First-principles data

LDA gives rhombohedral Ge2Si3C2 [R3m, rhombohedral] a density of states within about 0.4 eV of the Fermi level of 0.155 states/eV per atom. HSE06 gives the neutral Cu vacancy (V_Cu) in monoclinic AuAgCuIn3 [C2/m, monoclinic] (36-site supercell) a density of states within about 0.4 eV of the Fermi level of 0.297 states/eV per atom. PBEsol gives orthorhombic Ag2In [Pnma, orthorhombic] a density of states within about 0.4 eV of the Fermi level of 0.280 states/eV per atom. PBEsol predicts that La3Al2I2 [P-1] has a density of states within about 0.4 eV of the Fermi level of 0.657 states/eV per atom.